Within DFT-PBE, a (0001) film of Co (about 8 Å thick, with Ni for the outermost Co) is found to have a work function Φ of 4.93 eV. Within LAK, the (001) facet of B20 CoSi (11.0 Å slab) is found to have a work function Φ of 4.52 eV. In the lab, CoSi (P213) shows a work function of 4.87 eV (polycrystal). The (111) surface of Ag3Zn in Pm-3m (9.2 Å film) was studied in vdW-DF, where its work function Φ equals 4.30 eV. An atomically thin sheet of MoTiSe4 was studied in DFT-HSE06 (remark: doubtful: this k-mesh is coarse for a metal), where its work function Φ equals 5.78 eV.